Simulation summary

Within r²SCAN, TiPN3 (C2/c) is found to have a volume of 10 Å³/atom.

Ta12Sn3As (Pmmm) was studied in r²SCAN, where its electrons per atom (filled shells, As 4s) equals 1.5, its band centre from the Fermi level (filled shells, As 4s) equals -12.31 eV, its electrons per atom (filled shells, As 4p) equals 3.6 and its band centre from the Fermi level (filled shells, As 4p) equals -4.70 eV.

Within r²SCAN, huntite-type ytterbium aluminium borate is found to have a mean Bader charge (Yb) of 2.25 e, a mean Bader charge (Al) of 2.61 e, a mean Bader charge (B) of 2.43 e and a mean Bader charge (O) of -1.65 e.

Within r²SCAN, Cs2AgCuCl4 (Fddd) is found to have a r2SCAN gap without the coupling of 2.28 eV.

BaPd2Al (R-3m) was studied in r²SCAN, where its nearest neighbours (Pd–Al) equals 2.59 Å and its nearest neighbours (Ba–Pd) equals 3.38 Å.

Within r²SCAN, ordered Ta2.5Nb0.5W2 (P4/mmm) is found to have an elastic constant (C11) of 340 GPa, an elastic constant (C12) of 197 GPa, an elastic constant (C13) of 184 GPa, an elastic constant (C33) of 333 GPa, an elastic constant (C44) of 55.7 GPa and an elastic constant (C66) of 51.1 GPa.

Within r²SCAN, CdNp4O12 (P-1) is found to have a magnetisation of 0.17 T.

La6Sn2AsSe3 (C2/m) was studied in r2SCAN+rVV10, where its mean Bader basin volume (La) equals 24.2 Å³, its mean Bader basin volume (Sn) equals 42.4 Å³, its mean Bader basin volume (As) equals 36.5 Å³ and its mean Bader basin volume (Se) equals 35.2 Å³.

Within r²SCAN, C14 Laves phase KAu2 is found to have a plasma frequency of 4.87 eV, a rms Fermi velocity of 9.62 ×10⁵ m/s, a resistivity times mean free path of 20.3 ×10⁻¹⁶ Ω m², a lowest plasma frequency of 4.84 eV, a highest plasma frequency of 4.93 eV and a resistivity times mean free path along best axis of 20.0 ×10⁻¹⁶ Ω m².

Within r²SCAN, TaWMo (Fmm2) is found to have a width of hyperbolic range of 0.00 eV and a mean interband ε2 from 800 to 2500 nm of 35.

Within r2SCAN+rVV10, anti-Th3P4-type La4Sb3 is found to have a wavelength (dip in reflectance) of 610 nm and a reflectance (dip in reflectance) of 27 %.

YMg8Cu4 (I4/mmm) was studied in r²SCAN, where its nearest neighbours (Cu–Cu) equals 2.68 Å, its nearest neighbours (Mg–Cu) equals 2.74 Å and its nearest neighbours (Y–Mg) equals 3.23 Å.